Computed values

r²SCAN gives Ga5P3Sb2 in R3m (under biaxial strain of +3% in the (11-20) plane) an energy relative to the unstrained cell of 18.73 meV/atom and a mean in-plane stress, positive in tension of 4.155 GPa.